PBE+U gives Re<sub>2</sub>VSr<sub>4</sub>O<sub>12</sub> (R-3, rhombohedral) an atomic volume of 13.0 Å³ per atom.